First-principles data

- W (Im-3m), (123)[11-1] shear loading, all other σ_ij = 0: RPBE τ_true(γ = 21%) 19.1 GPa, τ_true(γ = 24.5%) 18.8 GPa, τ_true(γ = 28%) 14.7 GPa
- dissociation of adsorbed AlF₂ into adsorbed AlF and F on Ru(0001): RPBE//rev-vdW-DF2 (remark: this method puts whole depositions too far uphill) reaction energy E_rxn, non-interacting separate adsorbates 0.84 eV
- N dangling bond with three Ga back bonds close to the interface of SiO₂ on (1-100) GaN, 0.8 Å into the GaN from interface 1, total charge 0, reaction: N• + H2 → N-H + H: r2SCAN+rVV10 (remark: one path at one site in one model; not checked against measurements) activation barrier in the forward direction 0.06 eV
- amorphous InGaZnO_x (In/Ga/Zn molar ratio 3/1/2), O atom (bonded to 4 In; 2.78 Å from the defect) at interstitial H (charge +1; as a hydroxyl; nearest metals In at 2.4 Å, In at 2.6 Å, In at 2.8 Å, In at 2.9 Å and In at 3.4 Å): HSE06 on r2SCAN geometries (remark: such values missed their lab check; a learned potential made the glass) ¹⁷O QCC (C_Q) 1.94 MHz
- NiAl (Pm-3m), free-standing wire, 0.61 nm across and running along [110],, 10-atom Al₅Ni₅ repeat unit: DFT-r2SCAN (remark: magnetic here, unlike the bulk, perhaps spuriously; functionals differ widely on its moments; its moments gain little, and may vanish with more k-points) density of states at the Fermi level 0.555 states/(eV atom)
- surface reaction N(CH₃)₂(ads) + CH₃OH(ads) → HN(CH₃)₂(ads) + CH₃O(ads) on Mo(110): r2SCAN+rVV10//rev-vdW-DF2 (remark: the same calculation in rev-vdW-DF2 missed its lab check) E_a relative to separately adsorbed reactants 0.47 eV
- single Rh adatom at a B-type step on Rh(111) with W in every other edge site: transition-state theory on r2SCAN+rVV10 with PBEsol's prefactor (remark: this method missed its lab check on barriers; the slab's magnetism may be an artefact; the added element's arrangement is assumed) terrace diffusion hop rate per path at 25 °C 7.6e+07 s⁻¹, terrace diffusion hop rate per path at 100 °C 6.2e+08 s⁻¹, terrace diffusion hop rate per path at 250 °C 6.7e+09 s⁻¹, terrace diffusion hop rate per path at 400 °C 2.5e+10 s⁻¹
- pristine TiN(100) against an amorphous SiO₂ surface carrying 4.1 OH groups per nm², initial uptake of (1-ethyl-1,4-cyclohexadiene)(ethylbenzene)ruthenium with no inhibitor, under 10 Pa of precursor: transition-state theory on rev-vdW-DF2//r2SCAN+rVV10 (no better than guessing on published processes) (remark: this method missed its lab check on sticking probabilities; first steps on ideal surfaces, not a film's selectivity; one patch of a glass that a learned potential made; the limits are for a further step that takes 1 s or no time; the reference surface relaxed to a lower form; the slab has a lower form; this approach missed its lab check on selectivity; uptake on SiO2 is rough; uptake on TiN(100) may be too low) lower limit of log10(uptake rate on TiN(100) / uptake rate on SiO₂) at 150 °C -10.2, lower limit of log10(uptake rate on TiN(100) / uptake rate on SiO₂) at 250 °C -8.2, lower limit of log10(uptake rate on TiN(100) / uptake rate on SiO₂) at 350 °C -6.7, upper end of the estimated range of log10 of the TiN(100)-to-SiO₂ uptake rate ratio at 150 °C -4.1, upper end of the estimated range of log10 of the TiN(100)-to-SiO₂ uptake rate ratio at 250 °C -0.4, upper end of the estimated range of log10 of the TiN(100)-to-SiO₂ uptake rate ratio at 350 °C 0.4
- clean (111) surface of platinum in comparison with amorphous HfO₂ bearing 6.7 OH per square nanometer, initial uptake of MoO2Cl2 after the inhibitor butanethiol (100 Pa; a full layer wherever it stays), under 10 Pa of precursor: transition-state theory on optB88-vdW//r2SCAN+rVV10 (no better than guessing on published processes) (remark: r2SCAN+rVV10 missed its lab check on sticking probabilities; first steps on ideal surfaces, not a film's selectivity; one patch of a glass that a learned potential made; the limits are for a further step that takes 1 s or no time; this approach missed its lab check on selectivity; uptake on Pt(111) is rough) lower bound on log10(r_uptake on Pt(111) / r_uptake on HfO₂) at 250 °C -26.0, upper estimate of log10 of the uptake rate on Pt(111) relative to HfO₂ at 250 °C -12.2
- gas-phase reaction Zr(MeCp)2Me(OMe) → Zr(MeCp)2HMe + HCHO: ωB97M(2)//PBE0-D3(BJ) (remark: not checked against measurements) ΔrH(298 K) 235.6 kJ mol⁻¹
- Al₃Ta(110)-Al surface carrying an atomic H adlayer, cell cross-section 1.4 nm^2: rev-vdW-DF2 (remark: at best metastable in rev-vdW-DF2; lies above a mixture of thinner and denser layers in rev-vdW-DF2) WF at 21.5 per nm² 4.64 eV, average Bader charge per adsorbate at a coverage of 21.5 nm⁻² -0.74 e
- clean RuAl(110), surface Ru atom (bonded to 6 Al and 4 Ru, and to Cl of the adsorbate; 0.1 Å above the adsorbate-free surface's top heavy atom) beside reacted HCl (split into Cl (on Al and Ru) and H (on Ru)), 1.00 nm⁻² coverage: r2SCAN on r2SCAN+rVV10 geometries (remark: other products may be lower) net Bader charge of the ruthenium atom in the ground state -1.54 e, Bader charge on Ru in the core-hole state, including the charge of the hole -1.40 e